Compound & Space group & Method & Occupation n_5s per In atom & Occupied In 5s band center relative to the Fermi level [eV] & Occupation n_5p per In atom & Occupied In 5p band center relative to the Fermi level [eV] \\
\hline
La$_5$PdIn$_4$ & P4/mmm & r2SCAN & 1.2 & -5.28 & 2.0 & -1.41 \\